DFT results

Ce6Ge3Br4Cl2 (C2/m) was studied in r²SCAN+D3(BJ), where its maximum site-projected spin moment equals 0.934 Bohr magnetons and its mixing energy relative to Ce₂GeBr₂ and Ce₂GeCl₂ in the P3̄m1 structure equals 1.804 meV atom⁻¹.